DFT results

According to revTPSS, Pb substituting for Y in rock-salt YN [Fm-3m] (1 in 16) (remark: doubtful: the moment doesn't fit the electron count, so bands are partly filled on this k-mesh) has a net spin moment of the cell of 0.746 μB and a largest spin moment on one atom of 0.118 μB. At the DFT (PBEsol) level, the (001) surface of LaRhSn2 [Cmcm] (4.6 Å film) shows a density of states within about 0.2 eV of the Fermi level of 0.874 states/eV per atom. At the DFT (PBEsol) level, an orthorhombic NbW2(100) slab [Cmmm] (d_slab = 9.6 Å) shows a surface energy of 3.9 J/m². At the r2SCAN meta-GGA level, tetragonal Mg2LaZn4 [I4/mmm] shows a lattice constant a of 6.958 Å and a lattice constant c of 5.598 Å. According to PET-OMat-S (machine-learned potential), triclinic MgMnIn4Se5S3 [P1] has a shear modulus (Hill average) of 18.60 GPa, a Young's modulus (Hill average) of 50.00 GPa, a highest zone-centre vibration of the computed cell of 319.6 cm⁻¹, an energy of mixing from MgMnIn4S8 and MgMnIn4Se8 in the R3m structure of 12.23 meV/atom, a Poisson's ratio (Hill average) of 0.344 and a longitudinal speed of sound in a polycrystal of 4.011 km/s. According to DFT-LDA, a neutral As-on-In antisite defect (As_In) (site 3 of 7) in rhombohedral In7PAs4Sb2 [R3m] (vs. pure elements, 42 atoms/cell) (remark: doubtful: it includes the strain energy of another functional's geometry) has a defect formation energy of 1.2 eV. According to HSE06 hybrid DFT, a rhombohedral NiGeO3(0001) slab [R-3] (d_slab = 18.2 Å) has a surface energy of 0.8 J/m². At the r2SCAN meta-GGA level, triclinic Ag2PdCoF6 [P-1] shows a shear modulus (Hill average) of 16.32 GPa, a Young's modulus (Hill average) of 45.00 GPa, a largest spin moment on one atom of 2.690 μB, a Poisson's ratio (Hill average) of 0.379, a longitudinal speed of sound in a polycrystal of 3.653 km/s and a transverse speed of sound in a polycrystal of 1.613 km/s.